Q: What does r²SCAN+rVV10 give for the reaction Si-N + HBr → Si-Br + H-N of one molecule with one Si-N bond in hydrogenated a-SiCN containing 39 atom % H (Si$_{36}$N$_{22}$C$_{28}$H$_{54}$ supercell) (at one 1.77 Å bond picked for a low transition state, with the attacked Si bonded to 1 H, 1 N and 2 C, and the leaving N to 1 H and 2 Si at angles of 114° and 121° to the bond) (remark: not checked against measurements; the glass is a bond-switching model)?
A: The energy of the molecule beside the bond before it reacts (relative to the free gas and the empty glass) is -0.43 eV.

Q: What does ωB97M-V//r²SCAN+rVV10 give for the etch reaction ZnO(s) + 2 H(Me2amd)(g) → Zn(Me2amd)2(g) + H2O(g) (Me2amd = N,N'-dimethylacetamidinate) of bulk ZnO in P63mc (remark: only r2SCAN+rVV10 has a lab check's verdict)?
A: The overall reaction energy per atom removed is 1.36 eV.

Task: estimate the PBEsol + Boltzmann transport with a constant mean free path result for Lu3Pd4 in R-3 (r2SCAN structure) (remark: not checked against measurements).
Answer: transverse orbital magnetoresistance Δρ/ρ (averaged over three axes, with field times mean free path at 100 T nm) 2.7 %, transverse orbital magnetoresistance Δρ/ρ (averaged over three axes, with field times mean free path at 1000 T nm) 57 %, longitudinal orbital magnetoresistance Δρ/ρ (averaged over three axes, with field times mean free path at 100 T nm) 1.3 % and longitudinal orbital magnetoresistance Δρ/ρ (averaged over three axes, with field times mean free path at 1000 T nm) 26 %

Task: estimate the r²SCAN+rVV10 result for a surface O atom (bonded to Hf, and to C of the adsorbate; accepting an H bond from O; level with the adsorbate-free surface's top heavy atom) beside reacted CH2 (turned into CH3 (with H from the slab, on O)) on hydroxylated monoclinic HfO$_{2}$ ($\bar{1}$11) facet with 2.3 terminal OH and 2.3 μ-OH groups per nm² (surface coverage 0.76 nm⁻²) (remark: other products may be lower).
Answer: bond length O-Hf 2.01 Å, bond length O-C (to the adsorbate) 1.41 Å and hydrogen-bond length from H to its acceptor (accepted from O) 1.78 Å

Task: estimate the r²SCAN+rVV10 result for vacancy-compensated Al-doped Hf$_{0.5}$Zr$_{0.5}$O$_{2}$ (monoclinic, P21/c) with 6.25% Al on cation sites and 1.56% vacancies on O sites (in-plane lattice fixed to the polar phase's (111) plane at +2% biaxial strain, most stable orientation of this phase, one Hf$_{15}$Zr$_{15}$Al$_{2}$O$_{63}$ special quasirandom structure) (remark: not checked against measurements).
Answer: shortest edge of the pseudocubic cell 4.950 Å, middle edge of the pseudocubic cell 5.109 Å and longest edge of the pseudocubic cell 5.278 Å

Task: estimate the HSE06 on r²SCAN geometries result for a Ga atom (bonded to 4 O; 2.57 Å from the defect) at an O vacancy (charge +2; the missing O was bonded to 2 In and 2 Ga; nearest metals In at 2.2 Å, In at 2.5 Å, Ga at 2.5 Å, Ga at 2.6 Å and In at 3.0 Å) in amorphous In-Ga-Zn oxide (In:Ga:Zn = 2:1:1) (remark: such values missed their lab check; a learned potential made the glass; includes a lasting rearrangement of the glass).
Answer: quadrupole coupling C_Q of ⁷¹Ga 23.8 MHz

Task: estimate the HSE result for a nearest-neighbor Ga$_\text{Si}$–In$_\text{Si}$ pair in diamond cubic Si in Fd$\bar{3}$m, #227 (charge -1, spin 1/2, about C3v symmetry, nucleus: Si with 4 Si at 2.35 to 2.36 Å, 3.65 Å from the atom with the most spin, mean of 3 alike) (remark: the isotropic part lacks core polarization).
Answer: isotropic ²⁹Si hyperfine coupling a -24.5 MHz and axial ²⁹Si hyperfine coupling b (A∥ = a + 2b) -3.86 MHz

Task: estimate the HSE06//r²SCAN+rVV10 result for the reaction OH(surface) + HBr(g) → Br(surface) + H2O(g) on rearranged configuration of the OH-covered amorphous InGaZnO$_{4}$ surface after exchange of 1.7 OH groups per nm² for Br (surface unit cell of 1.16 nm²) (remark: not checked against measurements; one patch of a glass that a learned potential made).
Answer: mean reaction energy (from zero up to this coverage) -0.94 eV and mean reaction energy (from 0.9 per nm² up to this coverage) -0.75 eV

Q: What does rev-vdW-DF2 on r²SCAN+rVV10 geometries give for single-atom Fe on a free-standing graphene monolayer with a 4-atom vacancy (central C + 3 first neighbours) (remark: the same calculation in r2SCAN+rVV10 missed its lab check)?
A: The binding energy (at its deepest site, against the free atom, positive if bound) is 3.75 eV and the energy relative to an adatom on the pristine sheet (at its deepest site) is -3.20 eV.

Q: What does B3LYP-D4/C-PCM give for the first transition state in the aqueous oxidation of the Ge-Si bond of GeH-Si at a corner of a ten-atom cage cut from silicon and capped with H, as on a (111) face, with Si elsewhere (a cluster model of SiGe) by peracetic acid (3 further explicit waters, etchant at 1 mol/L, multistep oxidation; at this point: Si-O forms and 2 H transfers)?
A: The Ge-Si distance (bond to the leaving group) is 2.402 Å and the magnitude of the imaginary frequency is 110 cm-1.

Q: What does r²SCAN+rVV10//rev-vdW-DF2 give for the reaction Al(C2H5)2I* → Al(C2H5)I* + C2H5* on Al-terminated θ-CuAl2(001) (remark: this method puts whole depositions too far uphill)?
A: The reaction energy (each species adsorbed separately) is -0.07 eV.

Q: What does r²SCAN+rVV10 with HSE06 band edges give for Cl$_\text{i}$ in wurtzite CdS in P6$_{3}$mc, #186 (remark: a lower state may be missing)?
A: The transition level above valence band (+1/-1) is 0.99 eV and the transition level below conduction band (+1/-1) is 1.24 eV.